Compound & System & Functional & Remark & Thermochemical reaction threshold ΔE(0 K) [eV] \\
\hline
NH2⁺ + Br + 2e⁻ channel in electron ionization of gaseous NH2Br & - & PBE0-D3(BJ)//ωB97X-D3(BJ) & not checked against measurements & 13.23 \\
AlCl(NC4H8)⁺ + Cl + 2e⁻ channel in electron ionization of gaseous AlCl2(NC4H8) & ligand: pyrrolidino & CCSD(T)//ωB97X-D3(BJ) & not checked against measurements & 12.07 \\